First-principles data

hexagonal yttrium palladium silicide YPd₆Si₄(101̄0) (P6̄m2, hexagonal) by r2SCAN → γ_surf 1.37 J/m²
tetragonal intermetallic Sc₃TaRu₄(114) (I4/mmm, tetragonal) by r2SCAN → γ_surf 2.36 J/m²
orthorhombic copper silicide CuSi(017) (Immm, orthorhombic) by PBEsol → γ_surf 1.10 J/m²
tetragonal Ag₂CuSbTe₄(001) (I4̄2m, tetragonal) by r2SCAN+rVV10 (remark: perhaps lowered by a distortion) → γ_surf 0.32 J/m²
RaMn2As2 (I4/mmm), (001) surface, no spin by r2SCAN (remark: may be polar) → γ_surf 1.25 J/m²
antiperovskite Co₃ZnN(211) by r2SCAN → γ_surf 2.03 J/m²
triclinic zirconium nitride Zr₇N₈(11̄2) (P1̄, triclinic) by PBEsol → γ_surf 1.47 J/m²
triclinic Lu₈Y₇TiO₁₈(O₂)₇(101̄) (P1, triclinic) by r2SCAN (remark: perhaps lowered by a distortion) → γ_surf 1.18 J/m²